According to MACE-MPA-0 (machine-learned potential), Au7Ni3 (C2/m) has a Hill-averaged shear modulus G_H of 34.27 GPa, an aggregate Young's modulus Y (VRH) of 95.13 GPa, a polycrystalline Poisson's ratio ν (Hill average) of 0.388, a longitudinal wave velocity of the polycrystalline aggregate of 3.402 km s⁻¹, a transverse wave speed c_T in a polycrystalline solid of 1.456 km s⁻¹ and a θ_D from the mean sound velocity of 194.6 K.

According to SevenNet-l3i5 (machine-learned potential), UIr6Ge6 (P6/mmm) (remark: not the ground state) has a Hill-averaged shear modulus G_H of 46.64 GPa, an aggregate Young's modulus Y (VRH) of 129.8 GPa, a single-crystal elastic constant C11 of 273.0 GPa, a single-crystal elastic constant C12 of 178.6 GPa, a single-crystal elastic constant C13 of 134.0 GPa and a single-crystal elastic constant C33 of 362.0 GPa.